Calculated properties

formula; symmetry; theory; result
MgNi7Co2O8(BO3)2; P2/m; HSE06 hybrid DFT; "ρ 5.49 g/cm3; energy relative to competing phases 58 meV per atom"
Ti2GaSi; I41md; r2SCAN meta-GGA; "ρ 5.16 g/cm3; energy relative to competing phases 44 meV per atom; cohesive energy E_c 4.86 eV/atom; density of states at the Fermi level 0.49 per eV per atom"
Li2MnPd3; R-3m; r2SCAN meta-GGA; "ρ 7.50 g/cm3; energy relative to competing phases 97 meV per atom; cohesive energy E_c 3.48 eV/atom; density of states at the Fermi level 0.37 per eV per atom"
Rb3CoO2; Pnma; r2SCAN meta-GGA; "ρ 3.96 g/cm3; energy relative to competing phases -29 meV per atom; cohesive energy E_c 3.27 eV/atom"
Co3Si5; R-3m; r2SCAN meta-GGA; "ρ 5.52 g/cm3; energy relative to competing phases 12 meV per atom; cohesive energy E_c 5.10 eV/atom; density of states at the Fermi level 0.19 per eV per atom"
Sc2MnAlBi; P21; r2SCAN+rVV10; "ρ 5.86 g/cm3; energy relative to competing phases 77 meV per atom; cohesive energy E_c 4.15 eV/atom; density of states at the Fermi level 0.49 per eV per atom"
Ti2MoAs5; Cm; r2SCAN+rVV10; "ρ 6.71 g/cm3; density of states at the Fermi level 0.10 per eV per atom"
VSbO4Se; P21; r2SCAN+U+rVV10; "ρ 4.30 g/cm3; energy relative to competing phases 190 meV per atom; density of states at the Fermi level 0.16 per eV per atom"
Cd3Fe9O16; Pm; r2SCAN+U; "ρ 5.58 g/cm3; energy relative to competing phases 21 meV per atom"
La4Cu4O9; Pmm2; r2SCAN+U; "ρ 5.45 g/cm3; energy relative to competing phases 37 meV per atom"
Yb2MoN4; P21212; r2SCAN meta-GGA; "ρ 9.29 g/cm3; energy relative to competing phases 43 meV per atom; cohesive energy E_c 5.20 eV/atom"
Mg3NTe2; P21/m; r2SCAN+rVV10; "ρ 4.14 g/cm3; energy relative to competing phases 96 meV per atom; cohesive energy E_c 3.40 eV/atom; density of states at the Fermi level 0.02 per eV per atom"
BiCo2GaO5; P1; r2SCAN+U+rVV10; "ρ 7.30 g/cm3; energy relative to competing phases 84 meV per atom"
Be2SeS; I-42d; r2SCAN meta-GGA; "ρ 3.40 g/cm3; energy relative to competing phases 10 meV per atom; cohesive energy E_c 4.34 eV/atom"
Zn3NiTe5; P3m1; r2SCAN+rVV10; "ρ 6.28 g/cm3; energy relative to competing phases 112 meV per atom; cohesive energy E_c 2.82 eV/atom; density of states at the Fermi level 0.30 per eV per atom"
GeNbO4; Pc; r2SCAN meta-GGA; "ρ 5.52 g/cm3; energy relative to competing phases 103 meV per atom; cohesive energy E_c 5.88 eV/atom"